Computed values

tetragonal ordered Sn0.5Ge0.25Si0.25O2 (I-4), keeping the Ti2GeSiO8 lattice; r2SCAN meta-GGA (remark: doubtful: the result may have an error that comes from the set-up or the analysis); d_avg (Sn site to first-shell neighbours): 2.088 angstrom
monoclinic ZnSn2O5 (C2/c); r2SCAN meta-GGA; d_avg (Sn site to first-shell neighbours): 2.016 angstrom
monoclinic CoSn2Si2 (C2/m); r2SCAN meta-GGA; d_avg (Sn site to first-shell neighbours): 3.147 angstrom
Au3AgIn3Sn2 (C2221); r2SCAN meta-GGA (remark: doubtful: the result may have an error that comes from the set-up or the analysis); d_avg (Sn site to first-shell neighbours): 3.023 angstrom